Simulation summary

Formula; Space group; System; Functional; Remark; Result
reaction PtF6* → PtF5* + F* on Si-terminated PtSi(011) (axes b < a < c) precovered with 3.8 CH3 per nm²; -; surface cell area 1.58 nm²; harmonic transition-state theory on RPBE//rev-vdW-DF2; "any barrier to entering the layer is left out; no saddle, as the path falls straight to the products; may be too fast, as any rise to the separated fragments isn't counted; further bonds break past the saddle"; log10 of the reaction probability per collision from the gas (300 °C, if the layer doesn't block it) 0.0
3C-SiC; F-43m, no. 216; Ru replacing Si (Ru_Si), 3C polytype, charge +1, spin 1/2, about D2d symmetry, nucleus: Si with 4 C at 1.88 to 1.90 Å, 3.12 Å from the atom with the most spin, mean of 8 alike; HSE06 hybrid DFT; the isotropic part lacks core polarization; "isotropic ²⁹Si hyperfine coupling a -6.44 MHz; axial ²⁹Si hyperfine coupling b (A∥ = a + 2b) -1.22 MHz"